First-principles data

1. Ge(111) with a monolayer of H (one on each outermost Ge atom), etch step (*Ge)GeF3 + H2O(g) → *GeH + GeF3(OH)(g) (H2O breaking the last Ge-Ge back bond; once the site has reacted with 2 HF), 1.25 nm² surface cell: r2SCAN+rVV10 (remark: its k-points omit Γ, so the gap may be too wide; may include the relief of strain in an etched pit) calculated electronic gap of the thin product slab (surface states included, no gas-phase products present) 1.56 eV
2. α-cristobalite SiO2(101) with 4.9 NH2 per nm², etch step (*O)2Si(OH)2 + H2O(g) → (*O)Si(OH)3 + *OH (H2O breaking the Si-O back bond, with a neighbouring group of the surface as the proton's relay; once the site has reacted with 1 H2O), 1.63 nm² cell: HSE06-D3(BJ)//r2SCAN+rVV10 (remark: the surface is metastable, as it has a lower form) calculated Eg of the thin slab before reaction, surface states included 6.26 eV, HOMO level of the slab before the etch step (E_vac = 0) -7.06 eV, E_LUMO − E_vac of the slab before reaction -0.81 eV, calculated electronic band gap of the product-adsorbed thin slab, with surface states included 6.29 eV